WC predicts that a neutral native O interstitial in yttrium niobate (P2/c) (supercell of 24 atoms) has a computed maximum bandgap in the neighbourhood of the Fermi energy of 3.251 eV and a computed electronic gap between occupied and empty levels of 3.251 eV. When undoped YNbO4 (C2/c) is measured, the optical gap is 4.4 eV (luminescence excitation spectrum).